compound  space group  case  method  remark  result
SnGa4Zn3Ba2  P-4m2  -  DFT-r2SCAN  -  C44 26.7 GPa
PtRuMnTa  Pmmm  -  DFT-r2SCAN  -  Ta-site field-gradient asymmetry parameter 0.45; Mn-site field-gradient asymmetry parameter 0.63
InSb3S6  P2_1/m  -  r2SCAN + SOC  The undoped crystal's own electrons and holes change the coefficient by 10 μV/K or more up to 10¹⁸ per cm³ at 900 K, and the second set's often at heavier doping and lower temperature too. Those values hang on the gap, and on giving electrons and holes the same relaxation time. r2SCAN usually makes a gap too narrow. HSE06 gives these bands a gap of 1.73 eV  undoped Seebeck coefficient at 600 K -425 μV/K
I-42d CdSnP2(100) on I-42d MgSiAs2(001)  -  -  DFT-HSE06  not checked against measurements  ΔEv (film relative to the substrate) -0.02 eV
ScGe2TaO8  I-4m2  hole carriers  HSE06 + SOC  -  Seebeck coefficient S at room temperature and doping concentration 1e+18 cm⁻³ 728 μV/K; Seebeck coefficient S at room temperature and doping concentration 1e+19 cm⁻³ 530 μV/K; Seebeck coefficient S at room temperature and doping concentration 1e+20 cm⁻³ 335 μV/K; Seebeck coefficient S at room temperature and doping concentration 1e+21 cm⁻³ 159 μV/K
Co6MgP4  P-6m2  -  r2SCAN + SOC  -  MAE density 0.0071 MJ/m³; E_MCA 0.0009 meV per magnetic atom
Ir2Ta3Ti3  R32  Ir-193 Moessbauer spectrometry  DFT-r2SCAN  -  Ir quadrupole splitting -0.13 mm/s; EFG tensor eigenvalue Vzz for Ir -0.86 ×10²¹ V/m²; Ir-site field-gradient asymmetry parameter 0.00
Pt2Ca3Si4  C2/m  -  DFT-r2SCAN  -  EFG tensor eigenvalue Vzz for Pt -29.5 ×10²¹ V/m²; Pt-site field-gradient asymmetry parameter 0.70
Pd4NiFe  C2/m  -  r2SCAN + SOC  -  Fe orbital magnetic moment (spin quantization axis along [1 0 0.64]) 0.066 μ_B; Ni orbital magnetic moment (spin quantization axis along [1 0 0.64]) 0.072 μ_B; Fe orbital moment for magnetization along the b axis 0.052 μ_B
rock salt-type KBr(001)–Zr(0001) interface  -  -  r2SCAN+rVV10  -  interlayer distance at the interface 3.12 Å
Pt2PdBa2  Immm  -  DFT-r2SCAN  -  EFG tensor eigenvalue Vzz for Pt 31.4 ×10²¹ V/m²; Pt-site field-gradient asymmetry parameter 0.88
orthorhombic MgB4(100) with a bcc Li(111) overlayer  -  -  r2SCAN+rVV10  -  interface dipole potential -0.48 eV
Zn2Ba2Sb2O  P6_3/mmc  -  r2SCAN + SOC  The undoped crystal's own electrons and holes change the coefficient by 10 μV/K or more up to 10¹⁹ per cm³ at 900 K, and the second set's often at heavier doping and lower temperature too. Those values hang on the gap, and on giving electrons and holes the same relaxation time. r2SCAN usually makes a gap too narrow. HSE06 gives these bands a gap of 0.85 eV  undoped conductivity σ divided by scattering time τ at room temperature 6.7e-06 ×10¹⁸ per Ω m s
Co6MnTi5  Cmmm  -  r2SCAN + SOC  -  orbital moment of Mn for a-axis magnetisation 0.013 μ_B; Mn orbital moment for magnetization along the b axis 0.014 μ_B
Pt2IrCr  P4/mmm  Ir-193 Moessbauer spectrometry  DFT-r2SCAN  -  Ir quadrupole splitting -0.55 mm/s; EFG tensor eigenvalue Vzz for Ir -3.59 ×10²¹ V/m²; Ir-site field-gradient asymmetry parameter 0.00
SrTc2O8  R-3  at 300 K  DFT-r2SCAN  -  percentage of the inverse lifetime of heat-carrying phonons due to four-phonon collisions 14; tunnelling contribution as a percentage of thermal conductivity 15
Bi2GeO5  C2/c  electrons as charge carriers  r2SCAN + SOC  -  (PF/τ)_max (600 K) 11 ×10¹⁰ W/(m K² s); (PF/τ)_max (900 K) 13 ×10¹⁰ W/(m K² s)
NpNa2KI6  R3  -  r2SCAN+rVV10  -  energy above the hull (EAH) 44 meV per atom
Zr3RhPt2ZnAl2  Amm2  -  DFT-r2SCAN  -  EFG tensor eigenvalue Vzz for Pt 38.1 ×10²¹ V/m²; Pt-site field-gradient asymmetry parameter 0.11
CuAu4Si  P4/mmm  -  DFT-r2SCAN  -  EFG tensor eigenvalue Vzz for Au 2.58 ×10²¹ V/m²; Au-site field-gradient asymmetry parameter 0.38; abs(CQ) for Au 34.1 MHz; highest nuclear quadrupole resonance frequency of gold 17.5 MHz
InBi3S6  R3m  -  r2SCAN + SOC  The undoped crystal's own electrons and holes change the coefficient by 10 μV/K or more up to 10¹⁸ per cm³ at 600 K and up to 10¹⁹ at 900 K, and the second set's often at heavier doping and lower temperature too. Those values, of which some even have their sign reversed, hang on the gap, and on giving electrons and holes the same relaxation time. r2SCAN usually makes a gap too narrow. HSE06 gives these bands a gap of 0.81 eV  conductivity-to-relaxation-time ratio (undoped, c direction, 300 K) 6.1e-06 ×10¹⁸ per Ω m s; conductivity-to-relaxation-time ratio (undoped, c direction, 600 K) 0.0031 ×10¹⁸ per Ω m s; conductivity-to-relaxation-time ratio (undoped, c direction, 900 K) 0.026 ×10¹⁸ per Ω m s
V2OF7  Cm  -  r2SCAN+U+rVV10  -  energy above the hull (EAH) 74 meV per atom
IrLa6Se5  C2/m  -  r2SCAN+rVV10  -  C55 44.5 GPa; C66 32.8 GPa; C15 -12.9 GPa; C25 12.6 GPa; C35 0.3 GPa
PtFeNb2  P4/mmm  -  DFT-r2SCAN  -  EFG tensor eigenvalue Vzz for Nb -0.50 ×10²¹ V/m²; abs(CQ) for Nb 3.84 MHz; highest nuclear quadrupole resonance frequency of niobium 0.640 MHz